Calculated properties

At the TASK level, Cd3Se2S in Cc shows a calculated TASK lowest direct band gap minus fundamental band gap of 0.00 eV. According to TASK, AsHS2 in Pna2_1, #33 has a calculated TASK lowest direct band gap minus fundamental band gap of 0.17 eV. According to TASK, ordered ZnSe0.5S0.5 in P3m1, #156 has a calculated TASK lowest direct band gap minus fundamental band gap of 0.00 eV. At the TASK level, CdBeS2 in Pna2_1, #33 shows a calculated TASK lowest direct band gap minus fundamental band gap of 0.00 eV. According to TASK, ordered GaSe0.5S0.5 in P-3m1, #164 has a calculated TASK lowest direct band gap minus fundamental band gap of 0.24 eV. At the TASK level, chalcopyrite CuAlSe2 in I-42d shows a calculated TASK lowest direct band gap minus fundamental band gap of 0.00 eV. At the TASK level, BaMg2P2 in P-3m1, #164 shows a calculated TASK lowest direct band gap minus fundamental band gap of 0.66 eV. According to TASK, PtIn6Ge2O9 in Fm-3m, #225 has a calculated TASK lowest direct band gap minus fundamental band gap of 0.08 eV.